{"compound": "Mg4CuAu", "space_group": "I422", "method": "r2SCAN meta-GGA", "stiffness coefficient c11 [GPa]": 85.4, "stiffness coefficient c12 [GPa]": 72.3, "stiffness coefficient c13 [GPa]": 37.1, "stiffness coefficient c33 [GPa]": 126, "stiffness coefficient c44 [GPa]": 31.1, "stiffness coefficient c66 [GPa]": 38.3}
{"compound": "Sn4Rh", "space_group": "I41/acd", "method": "r2SCAN meta-GGA", "stiffness coefficient c11 [GPa]": 125, "stiffness coefficient c12 [GPa]": 52.8, "stiffness coefficient c13 [GPa]": 53.4, "stiffness coefficient c33 [GPa]": 101, "stiffness coefficient c44 [GPa]": 41.0, "stiffness coefficient c66 [GPa]": 36.3}
{"compound": "Ru3NbZr2", "space_group": "Cmmm", "method": "r2SCAN meta-GGA", "stiffness coefficient c44 [GPa]": 68.7, "stiffness coefficient c55 [GPa]": 67.9, "stiffness coefficient c66 [GPa]": 85.7}
{"compound": "Hf7S12", "space_group": "P-1", "method": "r2SCAN meta-GGA", "stiffness coefficient c11 [GPa]": 153, "stiffness coefficient c12 [GPa]": 37.5, "stiffness coefficient c13 [GPa]": 29.7, "stiffness coefficient c22 [GPa]": 153, "stiffness coefficient c23 [GPa]": 33.3, "stiffness coefficient c33 [GPa]": 80.9}
{"compound": "Ga3Fe2Mn", "space_group": "Cmmm", "method": "r2SCAN meta-GGA", "stiffness coefficient c11 [GPa]": 177, "stiffness coefficient c12 [GPa]": 120, "stiffness coefficient c13 [GPa]": 92.8, "stiffness coefficient c22 [GPa]": 189, "stiffness coefficient c23 [GPa]": 80.9, "stiffness coefficient c33 [GPa]": 194}
{"compound": "In2Nb3ZrC2", "space_group": "P3m1", "method": "r2SCAN meta-GGA", "stiffness coefficient c11 [GPa]": 295, "stiffness coefficient c12 [GPa]": 89.9, "stiffness coefficient c13 [GPa]": 97.5, "stiffness coefficient c33 [GPa]": 276, "stiffness coefficient c44 [GPa]": 102, "stiffness coefficient c14 [GPa]": -0.5}
{"compound": "Fe4NiRh3", "space_group": "I4/mmm", "method": "r2SCAN meta-GGA", "stiffness coefficient c11 [GPa]": 302, "stiffness coefficient c12 [GPa]": 127, "stiffness coefficient c13 [GPa]": 192, "stiffness coefficient c33 [GPa]": 224, "stiffness coefficient c44 [GPa]": 106, "stiffness coefficient c66 [GPa]": 83.4}
{"compound": "Mg2CaAsP", "space_group": "P3m1", "method": "r2SCAN meta-GGA", "stiffness coefficient c11 [GPa]": 119, "stiffness coefficient c12 [GPa]": 37.9, "stiffness coefficient c13 [GPa]": 27.5, "stiffness coefficient c33 [GPa]": 101, "stiffness coefficient c44 [GPa]": 46.4, "stiffness coefficient c14 [GPa]": -1.1}